## BiHNa4 [C2/m]
r2SCAN+rVV10 results
nearest-neighbour bond length d(Na–H): 2.32 Å
nearest-neighbour bond length d(Na–Bi): 3.20 Å